r²SCAN predicts that Li4Ta3NbO12 (R3) has a V/N of 10.5 A^3/atom.

Boltzmann equation in r²SCAN predicts that AgMn4Se8 (F-43m) (remark: without scattering by electrons or spins; metallic, and in good metals electrons carry most of the heat; the lattice part leaves out scattering by electrons, so may be too high) has a r2SCAN Boltzmann-transport lattice thermal conductivity anisotropy (highest/lowest direction) at 300 K of 1.00, a lowest principal lattice thermal conductivity at 300 K from the phonon Boltzmann equation with r2SCAN force constants of 2.77 W m-1 K-1 and an average lattice thermal conductivity at 300 K from the Boltzmann transport equation with r2SCAN of 2.77 W m-1 K-1.

r²SCAN+U gives the (10-2) surface of ZnCrF5 (C2/c) an ionization energy of 7.02 eV.

LDA predicts that the (211) surface plane of Ni-Rh compound Ni5Rh4 (I4/mmm) has a surface energy σ of 2.83 J/m².

r²SCAN+rVV10 gives the lead tin telluride PbSn4Te5 (I4/mmm) a crystal density of 6.75 g cm⁻³, an energy relative to competing phases of 4 meV per atom and an atomisation energy per atom of 3.24 eV/atom.

r²SCAN+U predicts that the lithium iron vanadium oxide Li3FeV4O12 (P1) has a crystal density of 3.31 g cm⁻³ and an energy relative to competing phases of 50 meV per atom.

r²SCAN+U predicts that the barium manganese oxide Ba2MnO3 (C2/c) has a bulk modulus B of 75 GPa.

optB86b-vdW predicts that SrCaSi (Pnma) has a crystal density of 2.93 g cm⁻³ and an energy relative to competing phases of -18 meV per atom.